- regular Si-O bond near the interface of HfO2/nitrided SiO2 on Si(001), 1.4 Å into the amorphous SiO2 from interface 2, the first interface of SiO2 with HfO2, total charge 0, reaction: Si-O + H2 → Si-H + H-O: r2SCAN + harmonic transition-state theory (remark: one path at one site in one model; an end point may not be fully relaxed; the path dips below its start; the reactants have a lower arrangement; only H's modes are counted, with one too many at the saddle; no tunnelling; not checked against measurements) kH/kD for the forward reaction at 125 °C 0.8, kH/kD for the forward reaction at 400 °C 1.1
- normal Si-O bond near the interface of a-La2O3 on a-SiO2, 2.7 Å into the amorphous SiO2 from interface 1, total charge 0, reaction: Si-O + NH3 → Si-NH2 + H-O: r2SCAN + harmonic transition-state theory (remark: one path at one site in one model; only H's modes are counted; no tunnelling; not checked against measurements) kH/kD for the forward reaction at 125 °C 4.0, kH/kD for the forward reaction at 400 °C 2.4, reverse-rate isotope ratio, H over D, at T = 125 °C 3.0, reverse-rate isotope ratio, H over D, at T = 400 °C 2.1
- near-interface V_O, amorphous HfO2 on 1L MoS2, 3.1 Å into the amorphous HfO2 from interface 1, total charge +2, reaction: among the atoms of H in the O vacancy + H on a nearby anion, a step that breaks O-H and forms Hf-H, O-H and O-H: r2SCAN+rVV10 + harmonic transition-state theory (remark: one path at one site in one model; a more direct path may be much lower; only H's modes are counted, with one too many at the saddle; no tunnelling; not checked against measurements) kH/kD for the forward reaction at 125 °C 1.8, kH/kD for the forward reaction at 400 °C 1.4, reverse-rate isotope ratio, H over D, at T = 125 °C 1.1, reverse-rate isotope ratio, H over D, at T = 400 °C 1.0
- near-interface As dangling bond back-bonded to three Ga atoms in HfO2/GaAs(110), 1.2 Å into the GaAs from interface 2, the lower (110) face of GaAs against HfO2, total charge +1, reaction: As-H → bare As + H in a nearby bond: r2SCAN + harmonic transition-state theory (remark: one path at one site in one model; the bonds that change differ from those named; a carrier stays in the bands, so the reacting atoms have another charge; only H's modes are counted; no tunnelling; not checked against measurements) kH/kD for the forward reaction at 125 °C 2.8, kH/kD for the forward reaction at 400 °C 1.9, reverse-rate isotope ratio, H over D, at T = 125 °C 2.7, reverse-rate isotope ratio, H over D, at T = 400 °C 1.9
- near-interface dangling-bond defect on a Si atom bonded to three O atoms, in SiO2 on (001) silicon (model 3), 3.6 Å into the amorphous SiO2 from interface 2, total charge 0, reaction: Si-H + NH3 → Si-NH2 + H2: r2SCAN + harmonic transition-state theory (remark: one path at one site in one model; the reactants have a lower arrangement; only H's modes are counted; no tunnelling; not checked against measurements) kH/kD for the forward reaction at 125 °C 4.9, kH/kD for the forward reaction at 400 °C 2.7